First-principles data

tetragonal Na2RbS4Ta (space group I-42m, tetragonal) by DFT (r2SCAN) → ρ 3.24 g/cm³, signed distance to the hull of all other phases (positive above) 13 meV atom⁻¹, cohesion energy 4.23 eV per atom
cubic La2MgSc (space group Fm-3m, cubic) by DFT (PBEsol) → electron-phonon-coupling-weighted log-average phonon energy 7.4 meV, λ_L (clean limit) 74 nm, superconducting coherence length in the clean limit 101 nm, superconducting gap anisotropy on the Fermi surface 36 %, λ × mean-squared phonon energy 76 meV²
Heusler HoPbPd2 by DFT (r2SCAN) → heat of formation -0.8 eV per atom
rhombohedral Li2O6SnTe (space group R3, rhombohedral) by DFT (r2SCAN) → minimum directional electron effective mass 0.40 mₑ, heaviest principal electron mass 0.55 mₑ, electron effective mass for density of states calculations 0.48 mₑ, splitting between the lowest and next conduction bands at the conduction band minimum 4.80 eV, minimum energy separation to the next conduction band for states near the CBM 4.65 eV, smallest principal effective mass of holes 3.48 mₑ